DFT results

monoclinic (P21/c) HfO2 with Y on 3.12% of the cation sites, Sc on 3.12% of the cation sites and compensating vacancies on 1.56% of the O sites, stress-free, one quasi-random Hf30YScO63 cell; PBEsol (remark: not checked against measurements); average high-frequency dielectric constant ε$_{∞}$: 4.89
monoclinic (P21/c) ZrO2 with S on 6.25% of the anion sites, variable-cell relaxation to zero stress, Zr$_{32}$O$_{60}$S$_{4}$ supercell; LDA (remark: not checked against measurements); average high-frequency dielectric constant ε$_{∞}$: 5.91
monoclinic (P21/c) HfO2 with Gd on 3.12% of the cation sites and Ta on 3.12% of the cation sites, stress-free, one quasi-random Hf30GdTaO64 cell; PBEsol (remark: not checked against measurements); average high-frequency dielectric constant ε$_{∞}$: 4.98
tetragonal (P42/nmc) HfO2 with Ca on 3.12% of the cation sites and compensating vacancies on 1.56% of the O sites, clamped to the polar phase's (111) plane at +3% biaxial strain, in its own lowest orientation, one quasi-random Hf31CaO63 cell; r2SCAN+rVV10 (remark: not checked against measurements; the tetragonal cell is distorted, and is tetragonal only on average); average high-frequency dielectric constant ε$_{∞}$: 4.67
HfO$_{2}$:Te (6.25 cat%) in the monoclinic P21/c phase, stress-free, Hf$_{30}$Te$_{2}$O$_{64}$ SQS supercell, one configuration; PBEsol (remark: not checked against measurements); average high-frequency dielectric constant ε$_{∞}$: 5.10
Ge-doped t-Hf$_{0.5}$Zr$_{0.5}$O$_{2}$ (P42/nmc, 18.8% Ge on cation sites), stress-free, Hf$_{13}$Zr$_{13}$Ge$_{6}$O$_{64}$ SQS supercell, one configuration; r2SCAN (remark: not checked against measurements; the tetragonal cell is distorted, and is tetragonal only on average); average high-frequency dielectric constant ε$_{∞}$: 4.71
monoclinic P21/c HfO$_{2}$ co-doped with Gd (6.25%) and Nb (6.25%) on the cation sublattice, stress-free, Hf$_{28}$Gd$_{2}$Nb$_{2}$O$_{64}$ SQS supercell, one configuration; r2SCAN+rVV10 (remark: not checked against measurements); average high-frequency dielectric constant ε$_{∞}$: 4.69
t-Hf$_{0.5}$Zr$_{0.5}$O$_{2}$:Fe (P42/nmc) with 6.25% Fe on the cation sublattice and 1.56% charge-compensating V_O on the O sublattice, stress-free, Hf$_{15}$Zr$_{15}$Fe$_{2}$O$_{63}$ SQS supercell, one configuration; LDA (remark: not checked against measurements; the cell is held, and may deform if free); average high-frequency dielectric constant ε$_{∞}$: 5.56
monoclinic P21/c ZrO$_{2}$ co-doped with Lu (6.25%) and Nb (6.25%) on the cation sublattice, stress-free, Zr$_{28}$Lu$_{2}$Nb$_{2}$O$_{64}$ SQS supercell, one configuration; LDA (remark: not checked against measurements); average high-frequency dielectric constant ε$_{∞}$: 5.37
tetragonal (P42/nmc) Hf0.5Zr0.5O2, clamped to the polar phase's (001) plane at 0% biaxial strain, in its own lowest orientation, one quasi-random Hf16Zr16O64 cell; LDA (remark: not checked against measurements); average high-frequency dielectric constant ε$_{∞}$: 5.37
polar orthorhombic Hf$_{0.5}$Zr$_{0.5}$O$_{2}$ (space group Pca2_1) with 12.5% of the cations replaced by In and 12.5% by Nb, stress-free, Hf$_{12}$Zr$_{12}$In$_{4}$Nb$_{4}$O$_{64}$ SQS supercell, one configuration; r2SCAN (remark: not checked against measurements); average high-frequency dielectric constant ε$_{∞}$: 5.02
tetragonal (P42/nmc) HfO2 with Ce on 6.25% of the cation sites, stress-free, one quasi-random Hf30Ce2O64 cell; r2SCAN (remark: not checked against measurements); average high-frequency dielectric constant ε$_{∞}$: 4.89